With LAK on r2SCAN geometries, we obtain for an O atom (bonded to 4 In; 3.25 Å from the defect) at an O vacancy with one H 3.1 Å away (charge -1; as H on metal; the missing O was bonded to 4 In; the metals nearest to the vacant site are In at 1.7 Å, In at 1.9 Å, In at 2.2 Å, In at 3.1 Å and In at 3.7 Å) in amorphous In-Ga-Zn-O (In:Ga:Zn = 10:1:1) (remark: such values missed their lab check; a learned potential made the glass; it may ionize in a larger cell; metals trap two of the electrons, and in HSE06 such forms are almost never as stable as charge +1) a ¹⁷O QCC (C_Q) of -1.75 MHz.

Calculations on an O atom (bonded to 2 Ga and 1 Zn; 2.92 Å from the defect) at an O vacancy holding one H (charge -1; as H on metal; the missing O was bonded to 2 Ga and 1 Zn; nearest metals Ga at 1.4 Å, Zn at 1.8 Å, Ga at 2.2 Å, Ga at 3.1 Å and Ga at 3.2 Å) in amorphous ternary oxide containing gallium and zinc in a mole ratio of 2 to 1 with HSE06 on r2SCAN geometries (remark: such values missed their lab check; a learned potential made the glass; metals trap two of the electrons) yield a ¹⁷O QCC (C_Q) of 5.46 MHz.

With r2SCAN meta-GGA, we obtain for an O atom (bonded to 3 Ga; 3.64 Å from the defect) at interstitial H (charge -1; as a hydroxyl; nearest metals Zn at 2.3 Å, Zn at 2.4 Å, In at 2.6 Å, Ga at 2.6 Å and Ga at 2.7 Å) in amorphous In-Ga-Zn-O (In:Ga:Zn = 2:3:1) (remark: such values missed their lab check; a learned potential made the glass; metals trap two of the electrons, and in HSE06 such forms are almost never as stable as charge +1; includes a lasting rearrangement of the glass) a ¹⁷O QCC (C_Q) of 5.05 MHz and an electric field gradient asymmetry parameter of 0.29.

With HSE06 on r2SCAN geometries, we obtain for an O atom (bonded to 2 In and 1 Ga at 1.81 to 2.13 Å) in amorphous ternary oxide containing indium and gallium in a mole ratio of 3 to 1 (defect-free, quenched sample 5) (remark: such values missed their lab check; a learned potential made the glass) a ¹⁷O QCC (C_Q) of 5.44 MHz.

Calculations on an O atom (bonded to 3 In; 3.66 Å from the defect) at an O vacancy holding one H (charge +1; as H on metal; the missing O was bonded to 1 In and 3 Ga; nearest metals Ga at 1.9 Å, Ga at 1.9 Å, Ga at 2.2 Å, In at 2.3 Å and Ga at 3.4 Å) in amorphous In-Ga oxide (In:Ga = 1:2) with HSE06 on r2SCAN geometries (remark: such values missed their lab check; a learned potential made the glass) yield a ¹⁷O QCC (C_Q) of 4.65 MHz.

With r2SCAN meta-GGA, we obtain for an O atom (bonded to 2 Ga and 1 Zn; 3.77 Å from the defect) at an O vacancy (charge +2; the missing O was bonded to 1 Ga and 3 Zn; nearest metals Zn at 2.3 Å, Zn at 2.5 Å, Zn at 2.6 Å, Ga at 2.8 Å and Zn at 3.2 Å) in amorphous In-Ga-Zn oxide (In:Ga:Zn = 1:3:6) (remark: such values missed their lab check; a learned potential made the glass; includes a lasting rearrangement of the glass) a ¹⁷O QCC (C_Q) of 4.96 MHz and an electric field gradient asymmetry parameter of 0.48.

With LAK on r2SCAN geometries, we obtain for an O atom (bonded to 2 In and 1 Ga; 3.19 Å from the defect) at an O vacancy with one H 2.3 Å away (charge -1; as H on metal; the missing O was bonded to 2 In and 2 Zn; the metals nearest to the vacant site are Zn at 1.6 Å, In at 1.8 Å, Zn at 1.9 Å, In at 2.3 Å and Ga at 3.4 Å) in InGaZnO4 quenched into the amorphous state at 270 K ps⁻¹ (remark: such values missed their lab check; a learned potential made the glass; it may ionize in a larger cell; metals trap two of the electrons, and in HSE06 such forms are almost never as stable as charge +1) a ¹⁷O QCC (C_Q) of 4.14 MHz.

Calculations on an O atom (bonded to 3 Ga; 3.05 Å from the defect) at an O vacancy (charge 0; the missing O was bonded to 1 In and 2 Ga; nearest metals Ga at 1.3 Å, Ga at 1.4 Å, In at 2.6 Å, Ga at 3.3 Å and In at 3.7 Å) in amorphous ternary oxide containing indium and gallium in a mole ratio of 1 to 5 with LAK on r2SCAN geometries (remark: such values missed their lab check; a learned potential made the glass) yield a ¹⁷O QCC (C_Q) of 5.35 MHz.

Calculations on an O atom (bonded to 3 In and 1 Zn; 3.27 Å from the defect) at an O vacancy with one H 2.6 Å away (charge -1; as H on metal; the missing O was bonded to 2 In and 2 Zn; the metals nearest to the vacant site are In at 1.6 Å, In at 1.9 Å, Zn at 2.6 Å, Zn at 2.7 Å and Zn at 2.9 Å) in amorphous In-Ga-Zn-O (In:Ga:Zn = 5:1:6) with HSE06 on r2SCAN geometries (remark: such values missed their lab check; a learned potential made the glass; it may ionize in a larger cell; metals trap two of the electrons, and in HSE06 such forms are almost never as stable as charge +1) yield a ¹⁷O QCC (C_Q) of 3.17 MHz.

Calculations on an O atom (bonded to 3 In and 1 Ga; 3.53 Å from the defect) at interstitial H (charge +1; as a hydroxyl; nearest metals Ga at 2.4 Å, Zn at 2.7 Å, In at 2.7 Å, Ga at 2.8 Å and In at 3.2 Å) in amorphous In-Ga-Zn-O (In:Ga:Zn = 3:2:1) with r2SCAN meta-GGA (remark: such values missed their lab check; a learned potential made the glass) yield a ¹⁷O QCC (C_Q) of 3.79 MHz and an electric field gradient asymmetry parameter of 0.33.

With r2SCAN meta-GGA, we obtain for an O atom (bonded to 1 In and 2 Ga at 1.84 to 2.17 Å) in amorphous ternary oxide containing indium and gallium in a mole ratio of 2 to 1 (defect-free, quenched sample 7) (remark: such values missed their lab check; a learned potential made the glass) a ¹⁷O QCC (C_Q) of 4.56 MHz and an electric field gradient asymmetry parameter of 0.62.

With r2SCAN meta-GGA, we obtain for an O atom (bonded to 4 Zn; 3.36 Å from the defect) at an O vacancy holding two H (charge 0; as two H on metals; the missing O was bonded to 1 Ga and 3 Zn; nearest metals Ga at 1.8 Å, Zn at 2.0 Å, Zn at 2.7 Å, Zn at 2.8 Å and Zn at 3.1 Å) in amorphous ternary oxide containing gallium and zinc in a mole ratio of 1 to 5 (remark: such values missed their lab check; a learned potential made the glass; the sign means little, as η is near 1) a ¹⁷O QCC (C_Q) of -1.71 MHz and an electric field gradient asymmetry parameter of 0.95.